compound  system  theory  remark  result
InGaZnO4 (amorphous)  In atom (bonded to 7 O; to 6 O without the defect; 3.73 Å from the defect) at an O vacancy holding two H (charge 0; as two H on metals; the missing O was bonded to 1 In and 2 Ga; nearest metals Ga at 2.0 Å, Ga at 2.0 Å, In at 2.4 Å, Zn at 2.9 Å and Zn at 3.0 Å)  r²SCAN  such values missed their lab check, which had only other elements; a learned potential made the glass  quadrupole coupling C_Q of ¹¹⁵In 90 MHz; field-gradient asymmetry η 0.84
amorphous In2O3  In atom (bonded to 5 O at 1.99 to 2.34 Å), defect-free, quenched sample 3  r2SCAN with semicore states  such values missed their lab check, which had only other elements; a learned potential made the glass  quadrupole coupling C_Q of ¹¹⁵In -342 MHz